First-principles data

monoclinic MoSeS in C2/m, monoclinic, -1% biaxial strain in the (100) plane / PBE+D3(BJ) / lattice constant a: 25.59 Å / lattice constant b: 3.180 Å / lattice constant c: 5.496 Å / density: 6.269 g/cm³ / mean distance to the nearest neighbour: 2.433 Å / shortest distance from Mo to its first shell of neighbours: 2.387 Å